SnPtSe4 (P-3m1, trigonal), neutral point defect Se_{Pt}, calculated in a cell of 24 atoms by DFT (LDA) -> density of states N(E) averaged over approximately E_F ± 0.4 eV 0.260 states/eV per atom
In4AlP2Sb3(100) slab (C2, monoclinic), 19.5 Å thick layer by DFT (r2SCAN) -> surface formation energy 0.74 J m-2
Pt2Pd2Ni5(100) slab (C2/m, monoclinic), 5.2 Å thick layer by hybrid DFT (HSE06) -> calculated energy gap 0.00 eV
Sc3Ru4In (C2/m) by hybrid DFT (HSE06) -> density of states N(E) averaged over approximately E_F ± 0.4 eV 0.471 states/eV per atom
SrMg2Ti2O7 (Imm2, orthorhombic), neutral point defect Mg_{Ti}, relative to the pure elements, supercell of 24 atoms by hybrid DFT (HSE06) (remark: doubtful: it includes the strain energy of another functional's geometry) -> defect formation enthalpy ΔH_f 6.98 eV
Ca2HfPbO6 (P21/c, monoclinic) by DFT (PBEsol) -> lowest optical phonon frequency at Γ (imaginary shown as negative) 64.16 cm^-1
Ruddlesden–Popper Sr3V2O7 (I4/mmm), Sc substituting for Sr (9-fold site), 1 in 12 by HSE03 -> cell spin magnetic moment 9 μB, max. atomic spin moment m_s 1.505 μB
In4P3As (P3m1, trigonal) by r²SCAN+D3(BJ)-ATM -> atomic volume 26.1 Å3/atom